Al3Ni in Pnma, Ni on Al's site paired with one Al vacancy by r2SCAN (remark: this method missed its lab check on diffusion in compounds; its lowest form is Ni vacancy plus 2 × Ni on Al's site; a lower path may exist) → activated-state energy for defect transport in the b direction, measured from the unreconstructed structure 1.01 eV, migration barrier along c 1.21 eV, c-axis diffusion activation energy Q, E_f + Em, stoichiometric composition at 300 °C 3.67 eV, migration energy along c, referenced to the lowest-energy metastable state on the migration path 0.90 eV, Esp − E_unrec (∥ c), saddle point minus unreconstructed defect 1.12 eV